r²SCAN+U predicts that Ca2MnO4 (dicalcium manganate) [I4/mmm] has a Pugh ratio (K/G) of 1.60, a longitudinal elastic wave velocity (vl) of 8.41 km/s, a speed of sound (transverse waves) of 4.91 km/s, an average sound speed v_avg of 5.44 km/s, a Debye temperature (ΘD) of 718 K and a glass limit of κ_lat of 2.0 W m-1 K-1.
DFT (r2SCAN) gives Li4TcH6 [C2/c] an electron effective mass of 3.00 mₑ.
DFT (r2SCAN) predicts that SrAuZn2Sn [I4mm] has an atomic volume of 22.7 Å^3/atom.
DFT (r2SCAN) predicts that Ta2CrRh [P4/mmm] has a G-modulus of 74.8 GPa, an E-modulus of 204 GPa, a Poisson coefficient of 0.36, a ρ of 14.1 g/cm^3, a K of 246 GPa and a universal anisotropy index A^U of 0.02.